| crystal | space group | theory | result |
|---|---|---|---|
| LaSiBO5 | P3121 | r²SCAN shifted to the HSE06 gap | long-wavelength index of refraction 1.73; ε_inf 2.99; refractive index at a wavelength of 589 nm 1.74; Δn(λ → ∞) 0.006; 589 nm birefringence 0.006; V-number 76 |
| MgBiF5 | No. 71 | r²SCAN shifted to the HSE06 gap | long-wavelength index of refraction 1.57; ε_inf 2.47; refractive index at a wavelength of 589 nm 1.59; Δn(λ → ∞) 0.034; 589 nm birefringence 0.031; V-number 42 |
| neptunium trichloride (NpCl3) | No. 176 | r²SCAN+rVV10 shifted to the HSE06 gap | long-wavelength index of refraction 1.92; ε_inf 3.69; refractive index at a wavelength of 589 nm 1.96; Δn(λ → ∞) 0.045; 589 nm birefringence 0.049; V-number 36 |
| TmEr3Na4Se8 | No. 166 | r²SCAN+rVV10 shifted to the HSE06 gap | long-wavelength index of refraction 2.36; ε_inf 5.58; refractive index at a wavelength of 589 nm 2.51; Δn(λ → ∞) 0.130; 589 nm birefringence 0.176; energy at which direct absorption first reaches 1 per micrometre 3.67 eV |